Formula & Functional & Remark & Rate per path of descending the step by exchange (25 °C) [s⁻¹] & Rate per path of descending the step by exchange (100 °C) [s⁻¹] & Rate per path of descending the step by exchange (250 °C) [s⁻¹] & Rate per path of descending the step by exchange (400 °C) [s⁻¹] \\
\hline
single Ag adatom at an A step (with a square microfacet) of Cu(111) & transition-state theory on PBEsol with r²SCAN+rVV10's prefactor & the same calculation in r2SCAN+rVV10 missed its lab check on barriers; the prefactor is assumed, and may be tenfold off & 930 & 63000 & 7.7e+06 & 1.1e+08 \\
single Nb adatom at an A step (with a square microfacet) of Al(111) & transition-state theory on RPBE with r²SCAN+rVV10's prefactor & the same calculation in r2SCAN+rVV10 missed its lab check on barriers; the adatom is metastable, as it's lower once it enters or rearranges the surface; functionals disagree on its spin; the prefactor is assumed, and may be tenfold off; only a scale, as the barrier is under 3 kT & 3.9e+11 & 5.6e+11 & 8.5e+11 & 1.1e+12 \\
single Zr adatom at an A step (with a square microfacet) of Rh(111) & transition-state theory on PBEsol & the same calculation in r2SCAN+rVV10 missed its lab check on barriers; the prefactor is assumed, and may be tenfold off & 270000 & 6.7e+06 & 2.6e+08 & 2e+09 \\